amorphous In-Zn oxide (In:Zn = 1:2), O atom (bonded to 1 In and 3 Zn; 3.74 Å from the defect) at interstitial H (charge -1; as a hydroxyl; nearest metals Zn at 2.5 Å, Zn at 2.5 Å, In at 2.5 Å, Zn at 2.6 Å and Zn at 2.8 Å) by HSE06 on r2SCAN geometries (remark: such values missed their lab check; a learned potential made the glass; metals trap two of the electrons, and in HSE06 such forms are almost never as stable as charge +1) → C_Q(¹⁷O) 2.11 MHz
a-InGaZnO (In:Ga:Zn = 2:1:2), O atom (bonded to 2 In, 1 Ga and 1 Zn at 1.87 to 2.22 Å), defect-free, quenched sample 2 by r2SCAN meta-GGA (remark: such values missed their lab check; a learned potential made the glass) → C_Q(¹⁷O) -1.89 MHz, η$_{Q}$ 0.74
amorphous oxide of Ga and Zn in the atomic ratio 1:2, O atom (bonded to 3 Zn; to 1 Ga and 2 Zn without the defect; 2.63 Å from the defect) at an O vacancy (charge 0; the missing O was bonded to 2 Ga and 2 Zn; nearest metals Ga at 1.6 Å, Ga at 1.7 Å, Zn at 2.6 Å, Zn at 2.8 Å and Zn at 3.3 Å) by r2SCAN meta-GGA (remark: such values missed their lab check; a learned potential made the glass; includes a lasting rearrangement of the glass) → C_Q(¹⁷O) 5.24 MHz, η$_{Q}$ 0.68
amorphous In-Ga-Zn oxide (In:Ga:Zn = 2:2:1), O atom (of a hydroxyl; neighbours Ga at 1.86 Å (which has 4 O), In at 2.09 Å (6 O); H at 1.034 Å; 1.03 Å from the defect) at interstitial H (charge +1; as a hydroxyl; nearest metals Ga at 2.5 Å, Ga at 2.5 Å, In at 2.6 Å, Ga at 2.7 Å and In at 3.1 Å) by HSE06 on r2SCAN geometries (remark: such values missed their lab check; a learned potential made the glass) → C_Q(¹⁷O) 6.09 MHz, η$_{Q}$ 0.28